Relaxed structures from a DFT study of the aqueous cleavage of the Si-Si bond of SiH(SiH3)(OH)-SiH3 (a cluster model of silicon) by NH2O⁻; 3 further explicit waters

They can include metastable forms and fragments. Learned potentials proposed many of the starting structures.

The reactants' complex (16 H, 1 N, 5 O and 3 Si atoms, charge -1, singlet), relaxed in B3LYP-D4 in a continuum of water:
25
pbc="F F F"
O -0.118 -0.256 0.112
Si -0.387 -1.46 -0.935
Si -2.013 -0.894 -2.551
Si 1.565 -2.087 -2.108
O 0.186 -0.771 2.648
N 0.521 0.448 3.311
O -1.486 1.979 -0.042
O 2.062 1.311 -0.022
O 0.427 2.849 1.843
H 0.07 -0.536 1.672
H -0.883 -2.711 -0.269
H -2.257 -2.025 -3.493
H -3.325 -0.539 -1.936
H -1.582 0.275 -3.369
H 1.304 -3.228 -3.032
H 2.664 -2.502 -1.189
H 2.089 -0.961 -2.933
H -0.111 0.508 4.115
H 1.456 0.309 3.707
H -1.009 1.093 0.003
H -2.358 1.815 0.346
H 1.74 2.007 0.582
H 1.292 0.68 -0.031
H 0.453 2.006 2.372
H -0.3 2.69 1.201

The products' complex (16 H, 1 N, 5 O and 3 Si atoms, charge -1, singlet), relaxed in B3LYP-D4 in a continuum of water:
25
pbc="F F F"
O 0.915 -0.855 0.01
Si 0.547 0.05 1.269
Si -1.621 1.005 1.143
Si -1.807 -3.151 0.704
O 1.623 1.342 1.531
N 1.664 2.311 0.468
O 0.194 2.166 -1.993
O -0.372 -0.576 -2.239
O 3.108 -0.236 -1.378
H -1.718 -2.121 1.768
H 0.718 -0.635 2.585
H -2.432 0.468 0.016
H -2.389 0.737 2.395
H -1.575 2.486 0.986
H -2.896 -4.101 1.046
H -2.114 -2.504 -0.593
H -0.526 -3.889 0.614
H 2.643 2.329 0.166
H 1.498 3.212 0.927
H -0.048 1.223 -2.133
H 0.667 2.175 -1.125
H -1.303 -0.783 -2.075
H 0.089 -0.728 -1.351
H 2.293 -0.46 -0.84
H 2.844 0.534 -1.902

An intermediate (16 H, 1 N, 5 O and 3 Si atoms, charge -1, singlet), relaxed in B3LYP-D4 in a continuum of water:
25
pbc="F F F"
O 0.302 -1.217 3.183
Si 0.278 -0.687 1.47
Si -1.165 -2.423 0.773
Si -0.71 1.337 2.184
O 0.298 0.085 -0.297
N 1.054 -0.612 -1.28
O 1.323 1.108 -3.424
O -2.08 0.572 -1.496
O 1.019 2.641 -0.99
H 0.82 -2.023 3.333
H 1.748 -0.913 1.267
H -0.772 -3.755 1.324
H -1.303 -2.602 -0.704
H -2.544 -2.166 1.287
H -1.794 1.077 3.175
H 0.29 2.196 2.887
H -1.308 2.183 1.114
H 1.952 -0.859 -0.845
H 0.58 -1.506 -1.459
H 2.223 1.018 -3.77
H 1.256 0.421 -2.694
H -1.214 0.418 -1.035
H -2.203 1.532 -1.464
H 0.74 1.768 -0.619
H 1.21 2.409 -1.92

An intermediate (16 H, 1 N, 5 O and 3 Si atoms, charge -1, singlet), relaxed in B3LYP-D4 in a continuum of water:
25
pbc="F F F"
O 0.618 -0.891 1.003
Si 0.279 0.431 1.925
Si -2.022 0.921 1.908
Si -1.87 -2.18 -0.649
O 1.177 1.76 1.424
N 0.846 2.276 0.121
O -0.437 0.769 -1.913
O 3.017 -1.025 -0.361
O 2.09 -0.047 -2.834
H -0.13 -1.242 0.392
H 0.835 0.233 3.283
H -2.795 -0.219 2.466
H -2.258 2.109 2.776
H -2.527 1.23 0.548
H -2.954 -2.525 0.362
H -2.78 -1.727 -1.783
H -1.587 -3.587 -1.156
H 1.753 2.418 -0.333
H 0.472 3.215 0.294
H -0.777 -0.052 -1.495
H -0.068 1.292 -1.155
H 3.297 -1.952 -0.395
H 2.175 -1.031 0.151
H 2.462 -0.412 -2.001
H 1.183 0.236 -2.577

A reactant or product on its own (7 H, 1 N, 2 O and 2 Si atoms, singlet), relaxed in B3LYP-D4 in a continuum of water:
12
pbc="F F F"
N -1.265 -1.295 0.631
O -1.436 0.128 0.848
Si -0.011 0.943 0.517
O 1.113 0.737 1.716
Si 0.823 0.229 -1.559
H -1.448 -1.72 1.545
H -2.056 -1.558 0.036
H -0.42 2.359 0.613
H 1.674 -0.053 1.706
H -0.298 -0.124 -2.469
H 1.621 1.312 -2.193
H 1.703 -0.957 -1.391
